{"formula": "Sr2ZnGa3Al4", "sg": "P-4m2, No. 115", "case": "keeping the La2ZnGa3Al4 lattice", "xc": "r2SCAN meta-GGA", "room-temperature resistivity [micro-ohm cm]": 25.1}
{"formula": "La3AlS6", "sg": "P3m1, No. 156", "xc": "HSE06 hybrid DFT", "calculated bandgap energy [eV]": 1.84}